DFT results

r²SCAN run on tetragonal zirconium titanium vanadium nitride Zr2TiVN4 in I4/mmm (remark: not the ground state; doubtful) finished: DOS near E_F (about ±0.2 eV) = 0.251 states/eV per atom, spin polarization near the Fermi level = -23.09 %, maximum site-projected spin moment = 2.073 μB
GGA-PBEsol run on Ta2CrMn in P4/mmm finished: DOS near E_F (about ±0.2 eV) = 0.726 states/eV per atom, mean Fermi velocity ⟨v_F⟩ = 3.994 10⁵ m/s, G_VRH = 95.60 GPa, VRH Young's modulus = 254.1 GPa, C11 = 435.2 GPa, C12 = 158.0 GPa
r²SCAN run on Mg2PdNi in P4/mmm finished: DOS near E_F (about ±0.2 eV) = 0.349 states/eV per atom
r²SCAN+SOC run on rhombohedral intermetallic LaSr4 in R-3m finished: DOS near E_F (about ±0.2 eV) = 1.223 states/eV per atom
r²SCAN run on Pt4Ag in I4/m finished: DOS near E_F (about ±0.2 eV) = 1.078 states/eV per atom
optB88-vdW run on trigonal manganese gallium sulfide Mn2Ga2S5 in P-3m1 (remark: not the ground state; doubtful) finished: DOS near E_F (about ±0.2 eV) = 0.263 states/eV per atom
HSE run on Mo2Ni in I4/mcm, on the lattice of Ta2Ni finished: DOS near E_F (about ±0.2 eV) = 0.635 states/eV per atom
r²SCAN run on NiAs-type RhBi finished: DOS near E_F (about ±0.2 eV) = 0.579 states/eV per atom, mean Fermi velocity ⟨v_F⟩ = 6.677 10⁵ m/s
HSE run on monoclinic intermetallic SrCdIn in C2/m finished: DOS near E_F (about ±0.2 eV) = 0.361 states/eV per atom
MS-B86bl run on tetragonal intermetallic Ag5Al in P4/mmm, at 3 gigapascals finished: DOS near E_F (about ±0.2 eV) = 0.280 states/eV per atom
HSE run on tetragonal intermetallic PtAu4 in I4/m, biaxially strained by -0.75% in the (100) plane finished: DOS near E_F (about ±0.2 eV) = 0.264 states/eV per atom, strain-induced change in total energy = 0.885 meV per atom, direction-averaged in-plane stress σ_ip (positive for tension) = -1.111 GPa
HISS run on AgInSn in P63mc finished: DOS near E_F (about ±0.2 eV) = 0.398 states/eV per atom
DFT-LDA run on hexagonal magnesium iridium rhodium silicide Mg3Ir2RhSi3 in P-62m finished: DOS near E_F (about ±0.2 eV) = 0.444 states/eV per atom
GGA-PBEsol run on tetragonal intermetallic Pd2AuAl in P4/mmm finished: DOS near E_F (about ±0.2 eV) = 0.301 states/eV per atom, mean Fermi velocity ⟨v_F⟩ = 8.021 10⁵ m/s, G_VRH = 52.39 GPa, VRH Young's modulus = 143.2 GPa, C11 = 231.8 GPa, C12 = 139.2 GPa
MS2 run on tetragonal lanthanum tin nitride LaSnN in P4/nmm finished: DOS near E_F (about ±0.2 eV) = 0.857 states/eV per atom
HSE run on trigonal NbWSiC3 in P3m1, biaxially strained by -1.6% in the (10-10) plane finished: DOS near E_F (about ±0.2 eV) = 0.291 states/eV per atom, strain-induced change in total energy = 9.814 meV per atom, direction-averaged in-plane stress σ_ip (positive for tension) = -7.891 GPa
MN15-L run on cubic intermetallic MgZrIrCo in F-43m, biaxially strained by +3% in the (110) plane finished: DOS near E_F (about ±0.2 eV) = 0.344 states/eV per atom, mean Fermi velocity ⟨v_F⟩ = 3.525 10⁵ m/s
DFT-LDA run on tetragonal intermetallic Rh2Pd3 in I4/mmm, cell parameters taken from Rh2Ni3 finished: DOS near E_F (about ±0.2 eV) = 1.399 states/eV per atom
AM05 run on tetragonal intermetallic MoNi2Al in P4/mmm finished: DOS near E_F (about ±0.2 eV) = 0.766 states/eV per atom, mean Fermi velocity ⟨v_F⟩ = 3.904 10⁵ m/s
GGA-PBEsol run on HfMgAl2 in P4/mmm, on the lattice of HfZnAl2 finished: DOS near E_F (about ±0.2 eV) = 0.266 states/eV per atom, mean Fermi velocity ⟨v_F⟩ = 7.580 10⁵ m/s, direction-averaged Drude plasma frequency = 5.462 eV, free-carrier plasma energy in the ab plane = 5.384 eV, c-axis Drude plasma frequency = 5.615 eV, ⟨ρλ⟩ (orientational average) = 14.75 10⁻¹⁶ Ω m²
GGA-PBEsol run on TiRu4Al3 in P4/mmm finished: DOS near E_F (about ±0.2 eV) = 0.697 states/eV per atom, G_VRH = 109.5 GPa, VRH Young's modulus = 282.4 GPa, C11 = 381.7 GPa, C12 = 131.4 GPa, C13 = 160.0 GPa
r²SCAN run on FeGa2Si in P63/mmc finished: DOS near E_F (about ±0.2 eV) = 0.364 states/eV per atom
r²SCAN run on orthorhombic zirconium titanium vanadium oxide Zr2Ti3VO2 in Imm2 finished: DOS near E_F (about ±0.2 eV) = 0.601 states/eV per atom
HISS run on trigonal zinc tin selenide ZnSnSe in P3m1, cell parameters taken from HgSnSe finished: DOS near E_F (about ±0.2 eV) = 0.098 states/eV per atom
MS1 run on tetragonal intermetallic CuNbAl2 in P4/mmm finished: DOS near E_F (about ±0.2 eV) = 0.273 states/eV per atom, mean Fermi velocity ⟨v_F⟩ = 5.934 10⁵ m/s
HSE run on cubic intermetallic MgNbAl4 in F-43m finished: DOS near E_F (about ±0.2 eV) = 0.540 states/eV per atom
LDA (VWN) run on tetragonal yttrium platinum phosphide YPt3P in P4mm, biaxially strained by -3% in the (001) plane finished: DOS near E_F (about ±0.2 eV) = 0.378 states/eV per atom
OFR2 run on cubic intermetallic MgRh2 in Fd-3m finished: DOS near E_F (about ±0.2 eV) = 1.034 states/eV per atom
GGA-PBEsol run on hexagonal intermetallic Hf2Al in P63/mmc finished: DOS near E_F (about ±0.2 eV) = 0.863 states/eV per atom, G_VRH = 63.40 GPa, VRH Young's modulus = 161.5 GPa, C11 = 207.4 GPa, C12 = 106.2 GPa, C13 = 54.97 GPa
GGA-PBEsol run on Ti3WNi2 in P4/mmm finished: DOS near E_F (about ±0.2 eV) = 1.167 states/eV per atom, G_VRH = 55.96 GPa, VRH Young's modulus = 152.0 GPa, C11 = 250.2 GPa, C12 = 164.2 GPa, C13 = 134.7 GPa
GGA-PBEsol run on tetragonal K2SeO4 in I4/mmm, cell parameters taken from K2TeO4 finished: DOS near E_F (about ±0.2 eV) = 0.403 states/eV per atom
GGA-PBEsol run on SnGe3Si in Imm2 finished: DOS near E_F (about ±0.2 eV) = 0.043 states/eV per atom, G_VRH = 40.06 GPa, VRH Young's modulus = 99.51 GPa, isotropic Poisson ratio (VRH) = 0.242, empirically estimated Vickers hardness = 6.049 GPa, longitudinal wave speed c_L in a polycrystal = 4.864 km/s